monoclinic divanadium trioxide, (100) slab, terminated by O over V, from the bulk band edges by HSE06 -> conduction band minimum below the vacuum level 2.88 eV
ZrMg4N4 (No. 2), Li_Mg center, Wyckoff site 2i, x = 0.24, y = 1.0, z = 0.08 by r2SCAN with HSE06 band edges (remark: further charges may be stable) -> trap level E_t − E_v (0/−) 0.70 eV, trap depth E_c − E_t (0/−) 1.71 eV
Mo2Se3S (No. 156), S_Mo center, 1a site at (0, 0, 0) by r2SCAN+rVV10 with HSE06 band edges (remark: further charges may be stable) -> trap level E_t − E_v (0/−) 0.71 eV, trap depth E_c − E_t (0/−) 0.51 eV
Mg3(BO3)F3 (P63/m), O vacancy by HSE06 (remark: further charges may be stable) -> trap level E_t − E_v (2+/+) 3.46 eV, trap depth E_c − E_t (2+/+) 4.13 eV, trap level E_t − E_v (+/0) 3.87 eV, trap depth E_c − E_t (+/0) 3.72 eV, trap level E_t − E_v (0/−) 6.93 eV, trap depth E_c − E_t (0/−) 0.66 eV
Ba0.381Pb0.619TiO3 (P4mm), random alloy by HSE06 -> calculated band gap 3.29 eV
Ta1−xMox (x = 0.75) (No. 229), random solid solution by r2SCAN -> mixing enthalpy -106.4 meV atom⁻¹, regular solution parameter Ω -0.567 eV per shared site, theoretical density 12.05 g/cm3, deviation from Vegard's law, (V − V_Vegard)/V_Vegard -0.4 %
LiMg2RuH7 (P63/mmc), Li on Mg's site, in equilibrium with the phases into which the crystal would decompose by r2SCAN with HSE06 band edges -> ΔE_f(q = +3) with the Fermi energy at the VBM -4.89 eV, ΔE_f(q = +1) with the Fermi energy at the VBM -1.32 eV, ΔE_f(q = -1) with the Fermi energy at the VBM 3.59 eV
rutile titanium(IV) oxide (No. 136), Ga hopping between interstitial positions, 3+ charge state by r2SCAN -> migration barrier along [0 0 1] 0.17 eV, E_m (3D, upper bound) 1.23 eV
monoclinic HfO2 (P21/c), vacancy of O next to a vacancy of O by HSE06 -> binding energy E_b (V_O[2+] + V_O[2+] → (V_O–V_O)[4+], positive = bound) -0.88 eV, binding energy E_b (V_O[+] + V_O[2+] → (V_O–V_O)[3+], positive = bound) -0.40 eV, binding energy E_b (V_O[+] + V_O[+] → (V_O–V_O)[2+], positive = bound) -0.23 eV, binding energy E_b (V_O[0] + V_O[+] → (V_O–V_O)[+], positive = bound) 0.17 eV, binding energy E_b (V_O[0] + V_O[0] → (V_O–V_O)[0], positive = bound) 0.07 eV, binding energy E_b (V_O[−] + V_O[0] → (V_O–V_O)[−], positive = bound) 0.48 eV
CdMg5S6 (No. 12), V_Cd center by r2SCAN with HSE06 band edges (remark: further charges may be stable) -> trap level E_t − E_v (4+/2+) 0.09 eV, trap depth E_c − E_t (4+/2+) 2.98 eV, trap level E_t − E_v (2+/2−) 0.58 eV, trap depth E_c − E_t (2+/2−) 2.48 eV
BaSnAs2O8 (No. 12), (001) slab, terminated by a half layer of Ba over O, from the bulk band edges by HSE06 -> valence band maximum below the vacuum level 5.62 eV
TlPdEr (No. 189), (10-10) slab, terminated by TlPdEr over Tl and, on the other side, terminated by Tl over Pd by r2SCAN -> γ_avg 1.21 J/m², directionally averaged mean tensile surface stress f 1.2 N/m
Y2MnO8As (No. 119), (310) slab, terminated by O over O, O, YMn and O and, on the other side, terminated by O over O, O, YAs and O by r2SCAN+U -> γ_avg 0.82 J/m², energy of occupied surface states above the valence band maximum 0.40 eV, directionally averaged mean tensile surface stress f 1.4 N/m
strontium tin oxide (SrSnO3) (No. 63), V_Sn center by r2SCAN with HSE06 band edges -> number of unpaired electrons in the +2 charge state 0.00, number of unpaired electrons in the +1 charge state 1, number of unpaired electrons in the 0 charge state 0.00, number of unpaired electrons in the -1 charge state 1, number of unpaired electrons in the -2 charge state 0.00, number of unpaired electrons in the -3 charge state 1
thortveitite-type lutetium disilicate, H_i center by DD-RSH-CAM -> trap level E_t − E_v (+/−) 5.84 eV, trap depth E_c − E_t (+/−) 2.71 eV
TmSb (Fm-3m), (110) surface, ending in TmSb over TmSb by r2SCAN+rVV10 -> mean tensile surface stress (τ_11 + τ_22)/2 1.3 N/m